DFT results

Q: What does AM05 give for Ru2NiCu in R-3m (remark: doubtful: it includes the strain energy of another functional's geometry)?
A: The E_f is 0.24 eV/atom.

Q: What does MACE-MPA-0 (machine-learned potential) give for Ta2Fe3Mn in R-3m?
A: The modulus of rigidity (Hill average) is 59.54 GPa, the Hill-averaged Young's modulus is 162.9 GPa, the elastic tensor component C11 is 314.5 GPa, the elastic tensor component C12 is 183.5 GPa, the elastic tensor component C13 is 149.1 GPa and the elastic tensor component C33 is 268.9 GPa.

Q: What does LDA give for KSrRhF6 in P312 (+1.5% biaxial (11-20) strain at constant perpendicular cell length)?
A: The strain energy is 2.995 meV/atom and the ⟨σ∥⟩ (tension positive) is 1.981 GPa.

Q: What does r²SCAN give for Zn6S5Te in Cm (under uniaxial strain of -1% in the [010] direction)?
A: The atomic volume is 20.9 Å^3/atom.

Q: What does r²SCAN give for Ba2GaVO6 in Fm-3m (constrained to the Ba2GaTaO6 lattice)?
A: The average nearest-neighbor distance ⟨dNN⟩ is 2.137 angstrom and the average distance from the V site to its 6 nearest neighbors is 1.939 angstrom.

Q: What does PBEsol give for Ca2MnO3 in Immm?
A: The magnetic moment per atom is 0.00 μ_B/atom.

Task: estimate the PBEsol result for Si2GeSn in Pmm2.
Answer: atomic volume 23.8 Å^3/atom

Task: estimate the N12-SX result for Sn3Se4TeS in Cm.
Answer: calculated band gap 1.07 eV

Task: estimate the r²SCAN result for Rh2CuSi2 in P4/mbm.
Answer: density 8.274 g/cm^3, average nearest-neighbor distance ⟨dNN⟩ 2.459 angstrom, lattice constant a 6.877 angstrom, lattice parameter c 2.763 angstrom and average distance from the Cu site to its 14 nearest neighbors 2.840 angstrom

Task: estimate the r²SCAN result for Hf2W3CN4 in P3m1.
Answer: room-temperature resistivity 54.9 uOhm cm

Task: estimate the PBEsol result for Al3P2As in I-4m2 ((110) biaxial strain, ε = +0.5%).
Answer: lattice constant a 3.918 angstrom, lattice parameter c 16.69 angstrom, density 2.823 g/cm^3, average nearest-neighbor distance ⟨dNN⟩ 2.393 angstrom, minimum first-shell coordination distance d_min of Al 2.383 angstrom and maximum first-shell bond length around aluminum 2.442 angstrom

Q: What does HSE06 give for TiMo3C2P2 in P3m1 (remark: without LO-TO splitting)?
A: The ω_max(Γ) is 655 cm-1.